{"formula": "SnSb2Te4", "sg": "R-3m", "case": "sheet, 1 layer", "xc": "rVV10", "cleavage energy [J/m²]": 0.4}